Simulation summary

crystal	symmetry	theory	result
V₂PtSi₂	P4/mbm, no. 127	PBEsol+DMFT	largest lasting moment of a d shell in the paramagnet 0.391 μB; largest instantaneous moment of a d shell 1.955 μB; mass enhancement of the quasiparticles 1.391
Ba₃CaFe₂O₉	P3̄m1, no. 164	PBEsol+DMFT	largest lasting moment of a d shell in the paramagnet 2.902 μB; largest instantaneous moment of a d shell 3.167 μB